Pt3Pd2 in R-3m, (10-11) surface, 4.8 Å film by DFT (PBEsol) => mean distance to the nearest neighbour 2.571 Å, distance between the film's outermost nuclei 3.972 Å, shortest distance between two atoms 2.531 Å